DFT results

BaPdCdGa in R3m, [0001] axis strained uniaxially by +1%; r²SCAN; softest optical mode frequency at q = 0 (negative if unstable) 61.26 1/cm
MgZnSSe in R3m, ε_biax = +1.5% in the (10-10) plane; GGA-PBEsol; static dielectric constant κ 9
LaSc3S4 in Pm-3m, -0.75% biaxial strain in the (001) plane; HSE; softest optical mode frequency at q = 0 (negative if unstable) 93.74 1/cm
Au3Sn in P6_3/mmc; HSE; average DOS within approximately ±0.2 eV of the Fermi level 0.280 states/eV per atom
Ti3Cu2 in I4/mmm, at 4 GPa; optB88-vdW; average DOS within approximately ±0.2 eV of the Fermi level 1.047 states/eV per atom
ordered GeI1.25Br0.75 in Cm; rVV10; conduction-band effective mass 0.31 m_e
Ta4CoSi in I422; r²SCAN; softest optical mode frequency at q = 0 (negative if unstable) 92.19 1/cm
ZrRuSn in P-62m; AM05; average DOS within approximately ±0.2 eV of the Fermi level 0.598 states/eV per atom
AlGa2SbO7 in Cm; GGA-PBEsol; enthalpy of formation -1.8 eV/atom
Cu2Al2Se3Te in C2; WC; directionally averaged hole effective mass (harmonic mean) 0.285 m_e
SrCd2Si2 in I4/mmm; r²SCAN; enthalpy of formation -0.3 eV/atom
TiOsCoGa in F-43m; r²SCAN; enthalpy of formation -0.5 eV/atom